According to HSE12s, the (1 0 0) MgInAl surface (No. 129) (6.2 Å film) (remark: doubtful) has a DOS within ~0.2 eV of E_F of 0.348 states/eV per atom.
At the r2SCAN+rVV10 level, the (1 1 0) ScRhCoIn surface (No. 216) (11.0 Å film) shows a surface energy of 1.99 J/m^2.
At the r2SCAN meta-GGA level, Ag4Pd2InSb (Immm) shows a crystallographic density D_x of 10.12 g/cm3, a mean nearest-neighbor separation of 2.811 angstrom, a cell parameter a of 4.858 angstrom, a b-axis length of 4.875 angstrom, a lattice parameter c of 12.21 angstrom and an average distance between Ag and its 10 nearest neighbours of 2.913 angstrom.
At the r2SCAN-L level, a neutral vacancy on the silicon sublattice (VSi) (next to 6 Ti and 3 Zr) in ZrTiSi (No. 157) (27-atom cell) shows a DOS within ~0.4 eV of E_F of 0.915 states/eV per atom.
At the GGA-PBEsol level, a slab cut parallel to the (101) plane of BaCaAsF (about 8 Å thick (on the ordered crystal's own axes)) shows a cell parameter a of 4.715 angstrom, a b-axis length of 10.50 angstrom, a mean nearest-neighbor separation of 2.712 angstrom and a z_max − z_min of the atomic positions of 7.850 angstrom.
According to HSE06 hybrid DFT, a freestanding sheet of PdV₂Te₆ has a work function φ of 5.07 eV.
According to r2SCAN meta-GGA, lead-site iridium (IrPb) in β-plumbous oxide (1 in 16) has a total spin magnetic moment of the cell of 1 Bohr magnetons and a maximum atom-resolved spin moment of 0.723 Bohr magnetons.
At the GGA-PBEsol level, the (0 1 0) Mn₂Rh₃Ge surface (No. 65) (19.2 Å film) shows a DOS within ~0.2 eV of E_F of 0.522 states/eV per atom, a spin polarization near E_F of 46.44 % and a maximum atom-resolved spin moment of 3.945 Bohr magnetons.
According to r2SCAN meta-GGA, Th₄N₂Bi₂SO (No. 21) has a speed of sound (shear waves, polycrystal) of 1.758 km s⁻¹ and a θ_D from the mean sound velocity of 205.2 K.
According to HSEsol, a slab cut parallel to the (100) plane of Ti₂Pt₂In (about 7 Å thick (on the ordered crystal's own axes), with Cu for the outermost Pt) (remark: doubtful) has a work function φ of 4.03 eV.
According to r2SCAN+D3(BJ), the (010) surface of Cs2NaVO4 (P21/m) (9.2 Å film) has an IP of 5.34 eV.
According to GGA-PBEsol, cadmium-site beryllium (BeCd) in chalcopyrite cadmium silicon diarsenide (1 in 8) has a substitution energy of 0.20 eV.
According to r2SCAN meta-GGA, a neutral arsenic-on-indium antisite defect (AsIn) in La₅In₂As (No. 140) (32-atom cell, from the pure elements) has a formation energy of -1.56 eV.
At the PBEsol+DMFT level, the (1 0 0) facet of chromium diphosphide (CrP₂) (No. 12) (10.6 Å film) shows a highest long-lived on-site d-electron moment in the paramagnetic (PM) phase of 0.361 Bohr magnetons, a maximum instantaneous local moment of a d shell of 1.954 Bohr magnetons and a quasiparticle mass enhancement of 1.260.
According to vdW-DF3-opt2, Ta₁₀Ga₆C (No. 162) has a DOS within ~0.4 eV of E_F of 0.469 states/eV per atom.
According to HSE06 hybrid DFT, the (1 0 0) SrAuCuGe₂ surface (No. 119) (8.7 Å film) has a theoretical band gap of 0.00 eV.